Simulation summary

YFeRuB₂ (No. 119) by r2SCAN → mean interband ε2 from 800 to 2500 nm 31
Ti₂CoGa₃ (No. 194) by r2SCAN → mean interband ε2 from 800 to 2500 nm 37
TaFe₂Ir (No. 123) by r2SCAN → mean interband ε2 from 800 to 2500 nm 39
Y2Ru2Ga2C (C2/m) by r2SCAN → mean interband ε2 from 800 to 2500 nm 23
Ag₅Al (No. 10) by r2SCAN → mean interband ε2 from 800 to 2500 nm 34
ScPdAgZn (No. 216) by r2SCAN → mean interband ε2 from 800 to 2500 nm 33
RuPdZnSn (No. 47) by r2SCAN → mean interband ε2 from 800 to 2500 nm 22
HfZnGe (P4/nmm) by r2SCAN → mean interband ε2 from 800 to 2500 nm 31
MAB phase Mo₂AlB₂ by r2SCAN → mean interband ε2 from 800 to 2500 nm 15
Y5Ni2Cu (I4/mcm) by r2SCAN → mean interband ε2 from 800 to 2500 nm 43
PdPt₁₂Cu₃ (No. 123) by r2SCAN → mean interband ε2 from 800 to 2500 nm 66
Ti2Mo2C3 (C2/m) by r2SCAN → mean interband ε2 from 800 to 2500 nm 28
Y₆Ir₅Al₇ (No. 193) by r2SCAN → mean interband ε2 from 800 to 2500 nm 34
DyCuSn (P63mc) by r2SCAN → mean interband ε2 from 800 to 2500 nm 12
Co₂GaGe (No. 123) by r2SCAN → mean interband ε2 from 800 to 2500 nm 17
Ti₆CN₃ (No. 11) by r2SCAN → mean interband ε2 from 800 to 2500 nm 37
Ti2AuSi2 (P4/mbm) by r2SCAN → mean interband ε2 from 800 to 2500 nm 30
V₂WCr₃ (No. 65) by r2SCAN → mean interband ε2 from 800 to 2500 nm 18
BaRhZn3 (Imma) by r2SCAN → mean interband ε2 from 800 to 2500 nm 19
Sc₂RuZn (No. 123) by r2SCAN → mean interband ε2 from 800 to 2500 nm 14
ZrNiRhZn (No. 119) by r2SCAN → mean interband ε2 from 800 to 2500 nm 29
YIrAl₅ (No. 123) by r2SCAN → mean interband ε2 from 800 to 2500 nm 23
Y₂CoInC (No. 123) by r2SCAN → mean interband ε2 from 800 to 2500 nm 33
RuIr₅Ga₆ (No. 71) by r2SCAN → mean interband ε2 from 800 to 2500 nm 18
Sc₃PdZn₃Ge₂ (No. 189) by r2SCAN → mean interband ε2 from 800 to 2500 nm 28
YMnCoP₂ (No. 119) by r2SCAN → mean interband ε2 from 800 to 2500 nm 26
Sc₆AsP₃S₂ (No. 12) by r2SCAN → mean interband ε2 from 800 to 2500 nm 2.3
Ti₅Zn₂C₃ (No. 166) by r2SCAN → mean interband ε2 from 800 to 2500 nm 33
Nb2CS2 (R-3m) by r²SCAN+rVV10 → mean interband ε2 from 800 to 2500 nm 14
Y₅BiSb₄ (No. 166) by r²SCAN+rVV10 → mean interband ε2 from 800 to 2500 nm 8.4
BaRh₂P₂ (No. 15) by r2SCAN → mean interband ε2 from 800 to 2500 nm 27
NbRhPtZn (No. 119) by r2SCAN → mean interband ε2 from 800 to 2500 nm 34